DFT results

ScNi4Au (F-43m, No. 216)
functional: SOGGA
density of states within about 0.2 eV of the Fermi level: 1.060 states/eV per atom

ScSbTe (P4/nmm), on the lattice of ScSbSe
functional: vdW-DF-cx
density of states within about 0.2 eV of the Fermi level: 0.367 states/eV per atom